compound & symmetry & case & theory & remark & result & experiment \\
\hline
monoclinic Hf$_{12}$Sn$_3$OsO$_{32}$ & C2 & - & r²SCAN & the magnetic order is undecided & net magnetization 0.04 Bohr magnetons per atom & - \\
monoclinic MnZr$_2$N$_3$ & C2/m & - & r²SCAN & - & maximum atomic magnetic moment μ$_{max}$ 4.05 μB; saturation magnetic polarisation J$_s$ 0.00 T; modulus of the electron spin polarization P(E$_F$) 0.00 %; energetic preference for ferromagnetism over the lowest-lying alternative ordering -18 meV per magnetic atom & - \\
orthorhombic Sc$_2$GaTe & Cmcm & (010) facet & PBEsol & - & WF 3.86 eV & - \\
orthorhombic FeGaGe & Fmmm & - & r²SCAN & - & net magnetization 0.00 Bohr magnetons per atom & - \\
triclinic ordered Sn$_{0.9375}$Ge$_{0.0625}$H$_4$ & P1 & (1$\bar{1}$0) facet & r2SCAN+rVV10 & - & E$_{surf}$ 0.09 J m⁻² & - \\
monoclinic Cd$_{24}$Zn$_7$CoO$_{32}$ & Cm & - & r²SCAN & - & heat of formation -1.27 eV per atom & - \\
α-gadolinium molybdate & - & - & r2SCAN+U & - & mass density 5.63 g cm⁻³; E$_{compound}$ − E$_{competing}$ phases -20 meV per atom & Gd2Mo3O12 (phase not stated): density = 4.6 g/cm³ \\
trigonal Mg$_2$ZnO$_3$ & P$\bar{3}$m1 & point defect $\mathrm{Na_{i}}$ & r2SCAN, against HSE06's band edges & - & donor ionisation energy (E$_C$ − E$_D$) 1.16 eV; deepest defect energy level (above the VBM or below the CBM, whichever is closer) 1.16 eV & - \\
hexagonal BaGeSi$_3$O$_9$ & P$\bar{6}$c2 & (11$\bar{2}$0) facet & r2SCAN+rVV10 & - & χ (semilocal DFT) 3.69 eV; ionization energy (IE) calculated with a semilocal XC functional 8.49 eV & - \\
monoclinic Ta$_2$CoSi$_2$ & C2/m & - & LDA & - & heat of formation -0.69 eV per atom & - \\
rhombohedral Bi$_3$ScO$_6$ & R$\bar{3}$ & - & r²SCAN & - & heat of formation -1.87 eV per atom & - \\
beta′-molybdenum(VI) oxide & - & ion: Li, by: interstitial, directions: 1 & a search for hops corrected in HSE06 (with a learned potential, which alone relaxed some or all structures) & - & HSE06-calculated migration energy E$_m$ of Li_i along the easiest route 0.41 eV & - \\